Task: estimate the HSE06 at r²SCAN's lattice result for fluorine-site oxygen next to fluorine-site oxygen in CaF2 (calcium difluoride) (Fm-3m) (charge 0, D2h symmetry).
Answer: O–O bond length at the defect 1.498 Å

Q: What does r²SCAN+rVV10 give for a surface O atom (bonded to O and 4 La; 2.3 Å below the adsorbate-free surface's top heavy atom) beside reacted XeF2 (split into Xe (on La) and 2 × F (on La)) on clean hexagonal La2O3(0001) (surface concentration Γ = 0.83 nm⁻²) (remark: other products may be lower)?
A: The O–O bond length is 1.46 Å, the minimum bond distance r_min(O–La) is 2.50 Å and the longest O-La bond distance is 3.00 Å.

Task: estimate the RPBE at r²SCAN's lattice result for yttrium-site hafnium next to an oxygen interstitial in cubic yttrium sesquioxide (Ia-3) (C1-symmetric defect with net charge +1).
Answer: O–O bond length at the defect 1.493 Å

Task: estimate the r²SCAN+rVV10 result for an O atom (in O3; bonded to O, and to Cl of the surface) of reacted O3 (turned into ClO3 (with Cl from the slab, on Si)) on α-cristobalite SiO2(101) slab with a surface Cl density of 4.9 atoms/nm² (surface concentration Γ = 0.61 nm⁻²) (remark: other products may be lower).
Answer: O–O bond length 1.29 Å, O–Cl bond length to the surface 1.82 Å and z coordinate relative to the highest non-hydrogen atom of the slab without adsorbate 1.1 Å